We ran PET-OMat-S (machine-learned potential) on eta-Fe5Si3 (ε_biax = -1.2% in the (0001) plane) and found that its energy relative to the unstrained cell is 4.033 meV/atom and its mean in-plane stress, positive in tension is -4.779 GPa.
When 4H-germanium (P63/mmc) (ε_biax = +1% in the (0001) plane) is calculated with r2SCAN meta-GGA, the energy relative to the unstrained cell is 2.638 meV/atom and the mean in-plane stress, positive in tension is 1.740 GPa.
We ran GGA-PBEsol on LaLuTa2O8 (C2) (ε_biax = -3.6% in the (100) plane) and found that its energy relative to the unstrained cell is 32.35 meV/atom and its mean in-plane stress, positive in tension is -11.82 GPa.
When Ga2CS (P3m1) (ε_biax = +2.4% in the (10-10) plane) is calculated with GGA-PBEsol, the energy relative to the unstrained cell is 10.05 meV/atom and the mean in-plane stress, positive in tension is 4.112 GPa.
We ran PET-OMat-S (machine-learned potential) on In2Fe2CSe (P4mm) (ε_biax = -1.6% in the (001) plane) and found that its energy relative to the unstrained cell is 5.644 meV/atom and its mean in-plane stress, positive in tension is -3.082 GPa.
When ZrGe3O8 (C222) (ε_biax = -1% in the (100) plane) is calculated with PET-OMat-S (machine-learned potential), the energy relative to the unstrained cell is 1.698 meV/atom and the mean in-plane stress, positive in tension is -2.308 GPa.
We ran PET-OMat-S (machine-learned potential) on ScCu3In2O6 (C2/m) (under biaxial strain of +1.6% in the (001) plane, other dimensions fixed) and found that its energy relative to the unstrained cell is 5.070 meV/atom and its mean in-plane stress, positive in tension is 3.535 GPa.
When tetragonal barium titanate (under biaxial strain of +2% in the (001) plane, other dimensions fixed) is calculated with CHGNet 0.3.0+D3(BJ) (machine-learned potential), the energy relative to the unstrained cell is 11.72 meV/atom and the mean in-plane stress, positive in tension is 6.827 GPa.
When MgZn4O5 (I-4) (ε_biax = -1% in the (001) plane) is calculated with MACE-MPA-0 (machine-learned potential), the energy relative to the unstrained cell is 0.847 meV/atom and the mean in-plane stress, positive in tension is -1.096 GPa.
We ran PBE+D3(BJ) on Mg2AsI (R3m) (ε_biax = +1.5% in the (0001) plane) and found that its energy relative to the unstrained cell is 3.518 meV/atom and its mean in-plane stress, positive in tension is 1.193 GPa.
When TiHfCN (P4/mmm) (+1.6% [001] uniaxial strain, lateral dimensions fixed) is calculated with PET-OMAD-S (machine-learned potential), the energy relative to the unstrained cell is 4.907 meV/atom and the uniaxial stress, positive in tension is 8.696 GPa.
We ran GGA-PBEsol on Te (tellurium) (Pm-3m) (uniaxially strained by -2% along [110]) (remark: doubtful) and found that its energy relative to the unstrained cell is 0.402 meV/atom.